First-principles data

* ZrRh (Cmcm), (001) face, outermost layer ZrRh, subsurface ZrRh: r2SCAN meta-GGA γ_surf 1.96 J/m²
* Sr2GdO4 (Pbam), (010) face, outermost layer Sr, subsurface O: r2SCAN meta-GGA E_vac − E_F 3.63 eV
* olivine-type sodium tetrachlorozincate, (110) face, outermost layer 2 Cl, subsurface ZnCl, from the bulk band edges: r2SCAN meta-GGA E_vac − E_VBM 8.34 eV
* leiteite (zinc metaarsenite), point defect H_i, Δμ at the growth limit of lowest defect ΔH_f: r2SCAN+rVV10 with HSE06 band edges (remark: further charges may be stable) formation energy at the VBM for charge state +1 -1.42 eV, formation energy at the VBM for charge state 0 1.98 eV, formation energy at the VBM for charge state -1 5.25 eV
* FeCrO2F2 (Pmm2): r2SCAN+U+rVV10 minimum interatomic separation between neighbouring layers 2.79 Å
* 15R-silicon carbide, point defect B_C, Wyckoff site 3a, x = 0, y = 0, z = 0.05: HSE06 hybrid DFT acceptor ionization energy (0/-1) 0.69 eV, acceptor level (0/-1) below E_c 2.16 eV [experimental value: SiC (15R, R3m): defect level above the valence band 700 meV (for B, acceptor, cubic site, photoluminescence), defect level above the valence band 0.666 eV (for B, acceptor)]
* Y2Mo3O12 (Pba2), interstitial Y: r2SCAN with HSE06 band edges (remark: further charges may be stable) triple donor level (+3/+2) above E_v 2.34 eV, triple donor level (+3/+2) below E_c 2.69 eV
* PdGeS3 (C2/m), S on Ge's site: r2SCAN+rVV10 with HSE06 band edges (remark: further charges may be stable) donor level (+1/0) above E_v 0.99 eV, donor ionization energy (+1/0) 1.24 eV